First-principles data

ordered Ga0.125Al0.875N in Cm, No. 8, Zr incorporated on the Ga sublattice (ZrGa), an ordered alloy by DFT (r2SCAN) (remark: this charge state isn't settled) → nearest-neighbour distance dNN of Zr (neighbour: N), charge 0 2.06 Å, Zr off-site displacement, q = 0 0.21 Å